DFT results

* YSc (space group P-6m2, no. 187), -2.4% biaxial strain in the (0001) plane: DFT-PBEsol density of states within about 0.2 eV of the Fermi energy 2.026 states/eV per atom, average Fermi velocity 2.172 10⁵ m/s, elastic strain energy 10.94 meV per atom, direction-averaged in-plane stress σ_ip (positive for tension) -2.546 GPa
* FePtNi (space group P3m1), -1% biaxial strain in the (0001) plane: DFT-PBEsol density of states within about 0.2 eV of the Fermi energy 0.817 states/eV per atom, average Fermi velocity 4.229 10⁵ m/s, spin polarisation near the Fermi level -56.68 %, largest atomic spin magnetic moment 2.784 μ_B, elastic strain energy 4.484 meV per atom, direction-averaged in-plane stress σ_ip (positive for tension) -5.265 GPa
* Heusler FeCo2Ge (space group Fm-3m): vdW-DF-cx (remark: doubtful) density of states within about 0.2 eV of the Fermi energy 0.967 states/eV per atom, spin polarisation near the Fermi level -59.04 %
* TaNbN2 (space group P-6m2, no. 187), +2.4% biaxial strain in the (10-10) plane: DFT-PBEsol density of states within about 0.2 eV of the Fermi energy 0.187 states/eV per atom, average Fermi velocity 4.165 10⁵ m/s, elastic strain energy 24.40 meV per atom, direction-averaged in-plane stress σ_ip (positive for tension) 15.61 GPa